{"compound": "Cs3H2F", "space_group": "#71", "method": "DD-RSH-CAM+SOC", "computed minimum direct band gap [eV]": 5.470}
{"compound": "CaZrSn2O7", "space_group": "C2", "system": "on the lattice of CaZrTi2O7", "method": "PBEsol", "computed minimum direct band gap [eV]": 2.959}
{"compound": "antifluorite Mg2Si", "system": "-2.4% uniaxial deformation along [001]", "expt.": "unstrained Mg2Si (antifluorite, Fm-3m): smallest direct gap = 2.27 eV (E0 transition at k = 0, tentative assignment, electroreflectance)", "method": "HSE06", "computed minimum direct band gap [eV]": 2.589, "E_strained − E_unstrained [meV/atom]": 4.668, "tension-positive uniaxial stress [GPa]": -2.962}
{"compound": "Li3H2F", "space_group": "#164", "method": "PBE0", "computed minimum direct band gap [eV]": 6.154}